Computed values

Calculations on La$_4$BiAs$_2$P (P2/m) with r2SCAN+rVV10 yield a DOS-weighted average of E − E$_F$ over occupied P 3p states of -1.67 eV.

With r2SCAN+U, we obtain for Ni$_2$Rh$_3$O$_8$ (C2/m) a C$_{44}$ of 61.4 GPa, a C$_{55}$ of 63.2 GPa, a C$_{66}$ of 52.8 GPa, a C$_{15}$ of 23.4 GPa, a C$_{25}$ of -4.6 GPa and a C$_{35}$ of 24.8 GPa.

Calculations on SrTi(PO$_4$)$_2$ (C2/c) with r2SCAN yield an electron effective mass m* of 4.30 m_e.

Calculations on Na3MnIn3Cl8 (R-3m) with r2SCAN+U+rVV10 shifted to the HSE06 gap yield a refractive index for 589 nm light polarised normal to the c axis of 2.00 and a refractive index for 589 nm light polarised parallel to the c-axis of 2.02.

Calculations on TaEuO₄ (C2/c) with r2SCAN yield a C$_{44}$ of 64.6 GPa, a C$_{55}$ of 83.1 GPa, a C$_{66}$ of 64.6 GPa, a C$_{15}$ of 13.7 GPa, a C$_{25}$ of -2.5 GPa and a C$_{35}$ of -23.1 GPa.

With r2SCAN, we obtain for LaIrPtP$_2$ (P4/nmm) a wavelength at the reflectance minimum of 460 nm and a reflectance at the dip minimum of 36 %.

With HSE06, we obtain for C21H15BrN2S (P-1) a computed VBM–CBM gap of 2.85 eV.

With r2SCAN, we obtain for SrPd$_4$Si (Pmma) a bare intraband plasma frequency ħω_p of 3.56 eV, a minimum principal-axis bare plasma energy ħω_p,min of 2.46 eV, a plasmonic quality factor −ε$_1$/ε$_2$ at 633 nm of 0.25, a percentage of solar radiation absorbed by an opaque slab of 41 %, a T$_{vis}$ of a 10 nm film of 26 % and a width of the photon-energy range with hyperbolic dispersion of 0.00 eV.

Calculations on HoTm$_2$YN$_4$ (P2/m) with r2SCAN yield an average volume per atom of 14.1 Å³/atom.

Calculations on C$_{17}$H$_{14}$CuN$_5$S (P$\bar{1}$) with r2SCAN+rVV10 yield a C$_{11}$ of 27.2 GPa, a C$_{12}$ of 8.8 GPa, a C$_{13}$ of 15.8 GPa, a C$_{22}$ of 16.9 GPa, a C$_{23}$ of 10.8 GPa and a C$_{33}$ of 25.4 GPa.

Calculations on Tb4OsCl4 (C2/c) with r2SCAN+rVV10 yield an electron effective mass in a direction tilted 4 degrees from the perpendicular to the ab plane of 1.2 m_e, an electron effective mass in a direction tilted 4 degrees from the a axis of 4.6 m_e and an electron effective mass along b of 8.9 m_e.

With r2SCAN+rVV10, we obtain for Ga$_3$HfBr$_7$ (Cm) an electron effective mass m* of 2.00 m_e.

Calculations on Sr$_2$Pt$_4$Sn$_3$Sb (P$\bar{4}$m2) with r2SCAN yield a bare intraband plasma frequency ħω_p of 4.42 eV, a minimum principal-axis bare plasma energy ħω_p,min of 2.06 eV, a position of the lowest plasmon resonance of 11.84 eV, a plasmonic quality factor −ε$_1$/ε$_2$ at 633 nm of 0.64, a percentage of solar radiation absorbed by an opaque slab of 37 % and a T$_{vis}$ of a 10 nm film of 36 %.

With r2SCAN, we obtain for Y$_4$RhIn$_3$ (P4/mmm) an Y 4d electron count per atom (filled states) of 2.1, a DOS-weighted average of E − E$_F$ over occupied Y 4d states of -2.09 eV, a Rh 4d electron count per atom (filled states) of 8.4, a DOS-weighted average of E − E$_F$ over occupied Rh 4d states of -2.51 eV, an In 5s electron count per atom (filled states) of 1.2 and a DOS-weighted average of E − E$_F$ over occupied In 5s states of -5.82 eV.

Calculations on La$_3$SbPO (P2$_1$/m) with r2SCAN+rVV10 yield a La 5d electron count per atom (filled states) of 1.8, a DOS-weighted average of E − E$_F$ over occupied La 5d states of -3.00 eV, a La 4f electron count per atom (filled states) of 0.2, a DOS-weighted average of E − E$_F$ over occupied La 4f states of -2.83 eV, a Sb 5s electron count per atom (filled states) of 1.5 and a DOS-weighted average of E − E$_F$ over occupied Sb 5s states of -9.00 eV.

Calculations on Ni$_2$Zr$_3$B$_2$N$_3$ (I4/mmm) with r2SCAN yield an intraband plasma frequency of 3.84 eV, a √⟨v_F²⟩ of 4.65 ×10⁵ m/s, an electrical resistivity times electron MFP of 16.4 ×10⁻¹⁶ Ω m², a min. plasma freq. of 2.21 eV, a largest principal value of ω$_p$ of 4.44 eV and a best-axis ρλ of 12.6 ×10⁻¹⁶ Ω m².

Calculations on Sc$_2$PtAl (P4/mmm) with r2SCAN yield an Al quadrupolar coupling constant C$_Q$ (absolute value) of 1.70 MHz and a position of the highest-frequency peak in the aluminum NQR spectrum of 0.510 MHz.

Calculations on NiPtTeO$_6$ (P4$_2$nm) with HSE06 yield a computed VBM–CBM gap of 2.19 eV.

With r2SCAN, we obtain for the 237Np Mössbauer effect in Na$_2$PbNpI$_8$ (P2/m) a Np Mössbauer shift δ (w.r.t. NpAl$_2$) of 3 mm/s.

Calculations on Ba$_3$Rh (C2/m) with r2SCAN+rVV10 yield an average volume per atom of 47.6 Å³/atom.

Calculations on BaPt$_2$ZnSn (I$\bar{4}$m2) with r2SCAN (remark: metallic, and in good metals electrons carry most of the heat) yield a Pugh ratio (K/G) of 4.24, a longitudinal sound velocity v$_L$ of 3.31 km/s, a speed of sound (transverse waves) of 1.40 km/s, a v$_m$ of 1.59 km/s, a Debye temperature of 167 K and a lower limit of lattice thermal conductivity of 0.42 W m-1 K-1.

Calculations on Sr$_2$CaPt$_2$ (Immm) with r2SCAN yield a width of the photon-energy range with hyperbolic dispersion of 0.00 eV and an absorptive part ε$_2$ of the interband dielectric function averaged from 800 to 2500 nm of 22.

With HSE06, we obtain for NiP$_2$TeO$_9$ (Pnma) a computed minimum direct band gap of 3.23 eV and a computed band gap including spin-orbit coupling of 3.20 eV.

Calculations on Nb$_2$V$_3$Mo$_2$ (R$\bar{3}$m) with r2SCAN yield a shortest V–Mo distance of 2.61 angstrom and a shortest Nb–Mo distance of 2.69 angstrom.